Calculated properties

Task: estimate the LDA on r2SCAN+rVV10 geometries result for a free-standing (010) slab of polar orthorhombic (Pca21) ZrO<sub>2</sub> with 6 cation layers (c-axis polarization, 2 NH<sub>3</sub> added to each side of the slab, in-plane cell area 27 Å²) (remark: not checked against measurements; sensitive to the arrangement of H).
Answer: magnitude of the vacuum-level step across the film 0.00 eV

Task: estimate the LDA on r2SCAN+rVV10 geometries result for a free-standing (110) slab of polar orthorhombic (Pca21) Hf<sub>0.5</sub>Zr<sub>0.5</sub>O<sub>2</sub> with 8 cation layers (polar axis: c, ordering: alternate Hf/Zr planes, surface substitution: O → NH, count on each face: 3 per 37 Å² cell) (remark: not checked against measurements; sensitive to the arrangement of H).
Answer: magnitude of the vacuum-level step across the film 0.00 eV

Q: What does LDA on r2SCAN+rVV10 geometries give for a free-standing (001) film of 6 cation layers cut from tetragonal (P42/nmc) HfO2 (indexed on a 3.6 × 3.6 × 5.2 Å cell, with 1 × (O replaced by NH) on each face per 25 Å² cell) (remark: not checked against measurements; it may have no barrier to the lower form; sensitive to the arrangement of H; only metastable)?
A: The magnitude of the vacuum-level step across the film is 0.00 eV.